Formula & Space group & Case & Method & Remark & Result \\
\hline
GdOF & P4/nmm & 155Gd Mössbauer spectrum & r2SCAN & - & isomer shift δ at the Gd site referred to a source embedded in SmPd$_3$ 0.55 mm/s; Gd quadrupole coupling constant 3.07 mm/s; V$_{zz}$ at the Gd nucleus 6.98 ×10²¹ V/m²; EFG asymmetry (Gd) 0.00 \\
ordered Cs$_{0.5}$Na$_{0.5}$FeBr$_4$ & P$\bar{1}$ & - & r²SCAN+U+rVV10 & - & mean atoms-in-molecules (AIM) basin volume for Cs 40.1 Å3; mean atoms-in-molecules (AIM) basin volume for Na 9.6 Å3; mean atoms-in-molecules (AIM) basin volume for Fe 12.4 Å3; mean atoms-in-molecules (AIM) basin volume for Br 40.6 Å3 \\
Gd2NBr3 & P-1 & - & r²SCAN+rVV10 & - & mean atoms-in-molecules (AIM) basin volume for Gd 17.1 Å3; mean atoms-in-molecules (AIM) basin volume for N 16.2 Å3; mean atoms-in-molecules (AIM) basin volume for Br 35.8 Å3 \\
La-Ag-In compound La$_2$Ag$_6$In & P$\bar{3}$m1 & - & r2SCAN & - & PDOS(E$_F$) of lanthanum 5d orbitals per eV per atom of La 1.08; PDOS(E$_F$) of lanthanum 4f orbitals per eV per atom of La 0.10; PDOS(E$_F$) of silver 4d orbitals per eV per atom of Ag 0.045; PDOS(E$_F$) of indium 5s orbitals per eV per atom of In 0.065; PDOS(E$_F$) of indium 5p orbitals per eV per atom of In 0.45 \\
Sr$_5$V$_3$O$_{12}$Br & P6$_3$/m & - & r2SCAN & - & average volume per atom 16.1 A^3/atom \\
Sc-Mg-Pd compound Sc$_3$MgPd$_{12}$ & P4/mmm & - & r2SCAN & - & reflectance at a wavelength of 450 nm 70 %; reflectance at a wavelength of 550 nm 59 %; reflectance at a wavelength of 633 nm 49 %; reflectance at a wavelength of 650 nm 48 % \\
C$_2$H$_4$N$_5$NaO$_6$ & C2/c & - & r²SCAN+rVV10 & - & CBM effective mass 8.30 mₑ \\
Ba$_3$B$_2$S$_6$ & C2/c & - & r²SCAN+rVV10 & - & electron occupation of the 5p subshell per barium atom 6.0; occupied Ba 5p band center relative to the valence band maximum -12.10 eV; electron occupation of the 2p subshell per boron atom 2.3; electron occupation of the 3p subshell per sulfur atom 4.9; occupied S 3p band center relative to the valence band maximum -2.09 eV \\
Ca3Pt8As & R3m & - & r2SCAN & - & CIELAB lightness 79; CIELAB a* -2; b* (CIELAB color) 1; C* value in CIELAB color space 3 \\
Hf2ZrIn & I4/mmm & - & r2SCAN & - & electron occupation of the 5d subshell per hafnium atom 3.0; mean energy of the filled hafnium 5d states measured from the Fermi level -1.45 eV; electron occupation of the 4d subshell per zirconium atom 3.1; mean energy of the filled zirconium 4d states measured from the Fermi level -1.54 eV; electron occupation of the 5s subshell per indium atom 1.1; mean energy of the filled indium 5s states measured from the Fermi level -6.32 eV \\
Cu$_2$(SeO$_3$)$_2$·H$_2$O & P2$_1$/c & - & HSE06 & - & computed minimum vertical gap between the valence and conduction bands 3.68 eV \\
Cd(NH3)2B6O10N2H6 & Fdd2 & - & r²SCAN+rVV10 & - & in-plane effective electron mass m*$_e$,∥ 0.57 mₑ; m*$_{DOS}$ (electrons) 0.56 mₑ; effective density of states in the conduction band at 300 K 1.1e+19 per cm³; energy distance from the lowest conduction band to the next 0.92 eV; hole effective mass 4.1 mₑ; intralayer hole effective mass 4.1 mₑ \\
La-Pd-Sn compound LaPd$_5$Sn & P4/mmm & - & r2SCAN & - & mean atoms-in-molecules (AIM) basin volume for La 18.1 Å3; mean atoms-in-molecules (AIM) basin volume for Pd 19.4 Å3; mean atoms-in-molecules (AIM) basin volume for Sn 17.0 Å3 \\
K$_2$ZrWN$_4$ (potassium zirconium tungsten nitride) & I$\bar{4}$ & - & r2SCAN & - & W–N nearest-neighbor distance 1.86 Å; Zr–N nearest-neighbor distance 2.05 Å; K–N nearest-neighbor distance 2.84 Å \\
Eu-Au compound EuAu$_5$ & P6/mmm & - & r2SCAN & - & compression modulus 109 GPa \\
BaAu$_2$GaSi (barium gold gallium silicide) & P4/nmm & - & r2SCAN & metallic, and in good metals electrons carry most of the heat & B/G 2.36; v$_l$ 3.61 km/s; transverse acoustic velocity 1.88 km/s; Debye-averaged speed of sound 2.10 km/s; θ$_D$ 224 K; minimum lattice thermal conductivity 0.52 W m-1 K-1 \\